HF-treated amorphous HfO₂ (bare before treatment, 0.8 HF/nm² adsorbed), surface area of 1.20 nm² per cell by r2SCAN+rVV10 (remark: one patch of a glass that a learned potential made) -> mean Bader charge (added H bonded to 1 O) 0.60 e, mean H-O bond length (added H bonded to 1 O) 0.961 Å
surface formed by adsorbing HCl on bare AlN(10-10) at an areal density of 9.7 nm⁻², surface area of 0.93 nm² per cell by r2SCAN+rVV10 (remark: a rebuilt layer, which a real surface needn't reach) -> mean Bader charge (added H bonded to 1 N) 0.39 e, mean H-N bond length (added H bonded to 1 N) 1.025 Å
initially clean Cu(110) after adsorption of 1.4 O atoms per nm², surface area of 0.72 nm² per cell by r2SCAN+rVV10 -> mean Bader charge (added O bonded to 3 Cu) -1.03 e, mean O-Cu bond length (added O bonded to 3 Cu) 1.896 Å
initially clean wurtzite ZnO(10-10) surface after adsorption of 4.5 HCl molecules per nm², surface area of 1.34 nm² per cell by r2SCAN+rVV10 -> mean Bader charge (added Cl bonded to 2 Zn) -0.62 e, mean Cl-Zn bond length (added Cl bonded to 2 Zn) 2.392 Å
initially clean Mo(100) after adsorption of 7.6 F atoms per nm², surface area of 0.79 nm² per cell by r2SCAN+rVV10 (remark: r2SCAN+rVV10's magnetism here may be an artefact) -> mean Bader charge (added F bonded to 2 Mo) -0.70 e, mean F-Mo bond length (added F bonded to 2 Mo) 2.103 Å
hydroxylated rutile SnO2(110), with 4.7 terminal OH and 4.7 bridging OH per nm², after adsorbing 6.2 HF per nm², 1.29 nm² cell by r2SCAN+rVV10 (remark: sensitive to the slab's thickness) -> mean Bader charge (added F bonded to 1 Sn) -0.76 e, mean F-Sn bond length (added F bonded to 1 Sn) 1.967 Å
restructured amorphous SiO₂ surface bearing free OH groups following uptake of 2.8 HCl per nm², surface area of 1.45 nm² per cell by r2SCAN+rVV10 (remark: a rebuilt layer, which a real surface needn't reach; one patch of a glass that a learned potential made) -> mean Bader charge (added H bonded to 1 O) 0.63 e, mean H-O bond length (added H bonded to 1 O) 0.974 Å
GaN(0001) with 75% of the surface Ga atoms terminated by OH and 25% by H₂O, after replacement of 5.7 OH/nm² with F, surface area of 1.05 nm² per cell by r2SCAN+rVV10 (remark: the polar slab has an unscreened field; the starting surface has a lower form) -> mean Bader charge (added F bonded to 1 Ga) -0.76 e, mean F-Ga bond length (added F bonded to 1 Ga) 1.786 Å